ZnNbF6 (P312), at 5 GPa / r2SCAN (remark: without LO-TO splitting) / top optical phonon 635 cm⁻¹
GeSe2O8 (No. 12) / rVV10 / energy of formation -0.70 eV per atom
KLa2F7 (Cmmm) / PET-MAD-S 1.6 (machine-learned potential) (remark: without LO-TO splitting) / top optical phonon 483 cm⁻¹
InAl2PAs2 (No. 119), -1% uniaxial strain along [110] / r2SCAN (remark: without LO-TO splitting) / top optical phonon 408 cm⁻¹